## gas-phase reaction Sn(vinyl)Cl3 → SnHCl3 + C2H2
r2SCAN-D4//PBE0-D3(BJ) results
remark: not checked against measurements
reaction enthalpy at 298 K: 182.6 kJ mol⁻¹

## gas-phase reaction Ru(CH3)Cp(CO)2 → Ru(CH3)(CO)2 + Cp
PBE0-D3(BJ) results
remark: not checked against measurements
reaction enthalpy at 298 K: 405.0 kJ mol⁻¹
reaction entropy ΔS at T = 298 K and p = 1 bar: 225 J/(mol K)

## the gas-phase reaction Nb((CH3)3CN)(N(CH3)2)3 → Nb((CH3)3CN)(N(CH3)2)2 + N(CH3)2
RPBE//PBE0-D3(BJ) results
remark: not checked against measurements
reaction enthalpy at 298 K: 283.5 kJ mol⁻¹

## gas-phase reaction SiCl(CH3)3 + cyclo[OSiH2OSiH2OSiH2OSiH2] → Si(CH3)3(OSiH2OSiH2OSiH2OSiH2Cl), second reactant: a molecular model of a siloxane ring of four Si; surface modeled: silica
PW6B95-D3(BJ)//ωB97X-D3(BJ) results
remark: not checked against measurements
enthalpy of reaction at 298 K: -11.9 kJ mol⁻¹

## gas-phase reaction InCl2(NHMe) → InHCl2 + HN=CH2
CCSD(T)//PBE0-D3(BJ) results
remark: not checked against measurements
reaction enthalpy at 298 K: 105.2 kJ mol⁻¹

## gas-phase formation of SnHCl3 and AlH2Cl from SnCl4 and AlH3 via ligand exchange
PW6B95-D3(BJ)//ωB97X-D3(BJ) results
remark: not checked against measurements
enthalpy of reaction at 298 K: -94.0 kJ mol⁻¹

## the gas-phase reaction SiF(CH3)3 → SiF(CH2)(CH3) + CH4
ωB97M(2)//PBE0-D3(BJ) results
remark: not checked against measurements
reaction enthalpy at 298 K: 238.2 kJ mol⁻¹

## gas-phase reaction MoOCl3 → MoOCl2 + Cl
r2SCAN+rVV10//PBE0-D3(BJ) results
reaction enthalpy at 298 K: 351.5 kJ mol⁻¹

## gas-phase reaction NiCl2 + SiH4 → NiHCl + SiH3Cl
CCSD(T)//PBE0-D3(BJ) results
remark: not checked against measurements; the program warned about an electronic state; a large T1 diagnostic
reaction enthalpy at 298 K: 49.9 kJ mol⁻¹

## the gas-phase oxidative addition Ir(acac) + CH3OH → IrH(CH3O)(acac), acac: acetylacetonate
PBE0-D3(BJ)//ωB97X-D3(BJ) results
remark: the same calculation in ωB97M-V missed its lab check on transition metals' reaction enthalpies
enthalpy of reaction at 298 K: -184.1 kJ mol⁻¹

## the gas-phase reaction NiCp2 + HF → NiCpF + CpH
PBE0-D3(BJ) results
remark: not checked against measurements
reaction enthalpy at 298 K: 61.0 kJ mol⁻¹
reaction entropy ΔS_r (298 K, 1 bar): 42 J/(mol K)

## gas-phase reaction Al(dmap)Cl2 → AlHCl2 + CH3N(CH3)CH2C(CH3)O, dmap: 1-dimethylamino-2-propoxide
optB88-vdW//PBE0-D3(BJ) results
remark: not checked against measurements
reaction enthalpy at 298 K: 295.2 kJ mol⁻¹